DFT results

Formula & Symmetry & Case & Functional & Maximum host-atom displacement Δr_max [angstrom] \\
\hline
α-cristobalite SiO2 & P41212 & neutral H interstitial, 24-atom simulation cell & GGA-PBEsol & 0.034 \\